Simulation summary

formula; case; functional; remark; quadrupole coupling C_Q of ¹¹⁵In [MHz]; field-gradient asymmetry η
amorphous InGaZnO4 of low density (5.53 g/cm³); "In atom (bonded to 5 O; to 6 O without the defect; 2.45 Å from the defect) at an O vacancy holding one H (charge +1; as H on metal; the missing O was bonded to 3 In and 1 Zn; nearest metals In at 1.8 Å, In at 2.5 Å, In at 2.8 Å, In at 2.9 Å and Zn at 3.0 Å)"; r2SCAN; "such values missed their lab check, which had only other elements; a learned potential made the glass; the sign means little, as η is near 1"; 268; 0.98